compound	theory	barrier height for holes going from Cu2S to Ge [eV]	barrier height for electrons going from Ge to Cu2S [eV]
Ge(100) with a Cu2S(101) overlayer	r²SCAN+rVV10 with HSE06 band edges	-0.762	-0.116